Computed values

PET-OMat-S (machine-learned potential) predicts that N substituting for C in V₃SiC (space group No. 63) (site fraction 1/6) has a substitution energy E_sub of -1.31 eV.